Simulation summary

r2SCAN gives an atomically thin sheet of TiOBr an electronic density of states near the Fermi level (within about 0.2 eV) of 0.572 states/eV per atom.

HSE03 gives ordered In0.5Al0.5N (space group P4/mmm, no. 123) a calculated smallest direct gap of 3.367 eV. Experiment gives In0.5Al0.5N (alloy, wurtzite, P63mc) an optical gap of 2.56 eV (film, sputtered on sapphire, degenerate n-type 10^20-10^21 cm-3, Burstein-Moss shifted).